DFT results

## Sn atom adsorbed on the surface of a freestanding 1T-HfS<sub>2</sub> monolayer
r2SCAN+rVV10 results
remark: depends on the cell's size; a carrier spreads over the cell; not checked against measurements
binding energy of the free neutral atom to the sheet (positive if bound): 2.01 eV